Formula; Method; Remark; Result
a-SbSeS (atomic ratio Sb:Se:S = 16:17.6:66.4); a learned potential; -; "density 3.227 g/cm³; number density 35.539 atoms/nm³"
amorphous Co63Fe26B11; DFT (r2SCAN); a learned potential made the glass; density 8.26 g/cm³
a-GeAsTeSe (atomic ratio Ge:As:Te:Se = 15:27:15:43); r2SCAN+rVV10; "a learned potential made the glass; this method failed its lab check; its conductivities tend to be low"; "Allen-Feldman thermal conductivity (100 K) 0.122 W/(m K); Allen-Feldman thermal conductivity (150 K) 0.128 W/(m K); Allen-Feldman thermal conductivity (200 K) 0.131 W/(m K); Allen-Feldman thermal conductivity (250 K) 0.133 W/(m K); Allen-Feldman thermal conductivity (400 K) 0.135 W/(m K); Allen-Feldman thermal conductivity (500 K) 0.135 W/(m K)"
a-SiN1.222 (2.8 g/cm3); r2SCAN+rVV10; a learned potential made the glass; "harmonic heat capacity (100 K) 0.159 J/(g K); harmonic heat capacity (150 K) 0.318 J/(g K); harmonic heat capacity (200 K) 0.469 J/(g K); harmonic heat capacity (250 K) 0.600 J/(g K); harmonic heat capacity (300 K) 0.709 J/(g K); harmonic heat capacity (400 K) 0.867 J/(g K)"